DFT results

PBEsol predicts that the (010) surface of Ta3As2P [Imm2] (10.2 Å film) has a mean nearest-neighbour distance of 2.519 Å, a height difference between the highest and lowest nuclei in the film of 8.851 Å and a smallest interatomic separation of 2.419 Å. HSE06@PBE gives a sheet of Mg4I5Br3 [Cm] (2 layers) an ionization potential (IP) of 7.0 eV. PBE+D3(BJ) predicts that a neutral indium-on-gallium antisite defect in rhombohedral InGaAl2O6 [R3, rhombohedral] (40-atom supercell) has a calculated width of the largest electronic gap close to E_F of 2.826 eV and a calculated energy gap between occupied and unoccupied states of 2.826 eV. PBEsol gives monoclinic TiGeSi(010) [C2/c, monoclinic] (t_film = 8.4 Å) a γ_surf of 1.7 J/m².